Crystal & Case & Functional & Remark & ε(+4/+3) − E$_{VBM}$, SnO [eV] & ε(+2/+1) − E$_{VBM}$, SnO [eV] & ε(+1/0) − E$_{VBM}$, SnO [eV] \\
\hline
O vacancy with added 2 H near the interface of amorphous Al2O3 on SnO(001) & 2.7 Å into the SnO from interface 1 & HISS & one site in one model; one charge is only metastable; the passivant doesn't stay bonded at the defect; includes a wider rearrangement of the stack; the same calculation in HSE06 missed its lab check & -0.24 & 0.95 & 1.43 \\